First-principles data

r2SCAN+U run on Ho5V2O12 in P-1 finished: mean field temperature without 4f moments = 543 K, Curie Weiss temperature without 4f moments = 495 K, magnon bandwidth = 1100 meV, fastest magnon speed = 17 km/s
r²SCAN run on tetragonal DyMn4Al8 in I4/mmm (remark: With all its spins parallel, the crystal lies 23 meV per spin above this order in r2SCAN, which is far less than in the model. So its spins don't follow the model, and none of these values can be relied on) finished: mean field temperature without 4f moments = 1040 K, Curie Weiss temperature without 4f moments = -862 K, magnon bandwidth = 326 meV, fastest magnon speed = 110 km/s
r²SCAN run on Nd2MgIrO6 in P21/c finished: mean field temperature without 4f moments = 22 K, Curie Weiss temperature without 4f moments = 19 K, magnon bandwidth = 19 meV, fastest magnon speed = 2.4 km/s